Computed values

PET-MAD-S 1.6 (machine-learned potential) run on Rb2K2ZnCdPbSn (Cm), 2 + 2 superlattice finished: formation enthalpy = -0.25 eV/atom
TM run on Cr2Rh (Fd-3m) (remark: doubtful: it includes the strain energy of another functional's geometry) finished: formation enthalpy = 0.00 eV/atom
PET-MAD-S 1.6 (machine-learned potential) run on Sc2TaNbN4 (scandium tantalum niobium nitride) (No. 160), 1 + 1 superlattice finished: formation enthalpy = -1.81 eV/atom
DFT (LDA) run on ScYC3N6 (No. 11), 2 + 2 superlattice (remark: doubtful: it includes the strain energy of another functional's geometry) finished: formation enthalpy = -1.01 eV/atom
DFT-PBEsol run on Hf4MnFeIr2 intermetallic (No. 123), 1 + 1 superlattice finished: formation enthalpy = -0.66 eV/atom
DFT-PBEsol run on Sc4RuAg2Ga intermetallic (No. 166) finished: formation enthalpy = -0.48 eV/atom
PET-OMAD-S (machine-learned potential) run on YSiGe (No. 191), 2 + 2 superlattice finished: formation enthalpy = -0.58 eV/atom
hybrid DFT (HSE06) run on LiYbAg2Sb2 (lithium ytterbium silver antimonide) (No. 164) finished: formation enthalpy = -0.55 eV/atom
DFT (r2SCAN) run on AgRuRh2Co2 intermetallic (No. 25), 1 + 1 superlattice (remark: doubtful: it includes the strain energy of another functional's geometry) finished: formation enthalpy = 0.24 eV/atom
hybrid DFT (HSE06) run on Sn2GaAlBa2H2 (No. 156), 2 + 2 superlattice finished: formation enthalpy = -0.58 eV/atom
DFT-PBEsol run on MgYAu2Zn2 intermetallic (No. 164) finished: formation enthalpy = -0.57 eV/atom
DFT-PBEsol run on MgCdTeSe (P4mm), 2 + 2 superlattice finished: formation enthalpy = -0.67 eV/atom